{"formula": "tetragonal Ga2BAs3", "sg": "P42/mnm", "case": "interstitial H atom (H_i)", "xc": "the study of a defect (r²SCAN, against HSE06's band edges)", "defect formation energy (DFE) with E_F at the center of the band gap, under defect-favoring growth conditions [eV]": 1.45}
{"formula": "tetragonal SrCuMgGaSe4", "sg": "I-4", "case": "substitutional As on the Se site (AsSe)", "xc": "the study of a defect (r²SCAN, against HSE06's band edges)", "defect formation energy (DFE) with E_F at the center of the band gap, under defect-favoring growth conditions [eV]": 1.03}
{"formula": "KBa5Po(BO3)3", "sg": "I4/mcm", "case": "interstitial H", "xc": "the study of a defect (r²SCAN, against HSE06's band edges)", "defect formation energy (DFE) with E_F at the center of the band gap, under defect-favoring growth conditions [eV]": 0.45}
{"formula": "triclinic NbTeSI2", "sg": "P-1", "case": "interstitial H atom (H_i)", "xc": "the study of a defect (r²SCAN+rVV10, against HSE06's band edges)", "defect formation energy (DFE) with E_F at the center of the band gap, under defect-favoring growth conditions [eV]": 1.70, "formation energy of interstitial H⁺ with the Fermi level at the valence band maximum [eV]": 1.26}
{"formula": "rhombohedral MgHfI3Cl3", "sg": "R3", "case": "substitutional S on the Cl site (SCl)", "xc": "the study of a defect (r²SCAN+rVV10, against HSE06's band edges, with one trapped carrier's self-interaction removed)", "defect formation energy (DFE) with E_F at the center of the band gap, under defect-favoring growth conditions [eV]": 1.80}
{"formula": "orthorhombic BeSiN2", "sg": "Pca21", "case": "interstitial F atom (F_i)", "xc": "the study of a defect (r²SCAN, against HSE06's band edges)", "defect formation energy (DFE) with E_F at the center of the band gap, under defect-favoring growth conditions [eV]": 6.34, "E_f(F_i) at E_F = E_VBM + E_g/2 with μ_F at its elemental value [eV]": 2.04}
{"formula": "tetragonal CuBe2AlSe4", "sg": "I-4", "case": "substitutional As on the Se site (AsSe)", "xc": "the study of a defect (r²SCAN, against HSE06's band edges)", "defect formation energy (DFE) with E_F at the center of the band gap, under defect-favoring growth conditions [eV]": 0.63}
{"formula": "monoclinic Tl2ThI6", "sg": "C2/c", "case": "substitutional Te on the I site (TeI)", "xc": "the study of a defect (r²SCAN+rVV10, against HSE06's band edges)", "defect formation energy (DFE) with E_F at the center of the band gap, under defect-favoring growth conditions [eV]": 0.53}